First-principles data

Crystal; Space group; observed; Theory; Remark; Energy of formation [eV per atom]
Pt2Si; P63/mmc; Pt2Si (I4/mmm): formation enthalpy -213.4 kJ/mol; r2SCAN meta-GGA; -; -0.44
AsO₂Sb₂; C2/m; -; HSE06+D3(BJ); doubtful: it includes the strain energy of another functional's geometry; -0.71
Al₂GeLa₂; Cmcm; -; GGA-PBEsol; -; -0.64
Heusler-type Mn₃Si; -; formation enthalpy -137 kJ/mol (298 K); r2SCAN meta-GGA; -; -0.10
V4CuAgGa2; Pm; -; GGA-PBEsol; -; -0.07
Al₃Pd₂; P6₃/mmc; -; HSE06 hybrid DFT; -; -0.68
Cu₆HfY₂; P6/mmm; -; GGA-PBEsol; -; -0.16
ordered W₀.₅Mo₀.₅S₁.₂₅Te₀.₇₅; P3m1; -; DFT-LDA; doubtful: it includes the strain energy of another functional's geometry; -0.69
AuZn5; Cmmm; -; RPA@r²SCAN; -; -0.09
Pb₃S₃SeZn; R3m; -; PET-OMat-S (machine-learned potential); -; -0.49
Cu₃Hg₅; P4/mmm; -; r2SCAN meta-GGA; -; 0.20
S₂Se₈Sn₃Ti₂; P3m1; -; r²SCAN+D3(BJ); -; -0.79